At the PBEsol on HSE06 geometries level, a pair made of arsenic-site nitrogen and a gallium-on-arsenic antisite in gallium monoarsenide (charge 0, spin 1, about Cs symmetry, nucleus: As with 4 Ga at 2.45 to 2.47 Å, 4.02 Å from the atom with the most spin, mean of 2 alike, the higher in isotropic coupling's size of 2 such) (remark: the ground state is unsure) shows a ⁷⁵As NQCC of 20.9 MHz and a Voronoi spin population of the atom of 0.052 electrons.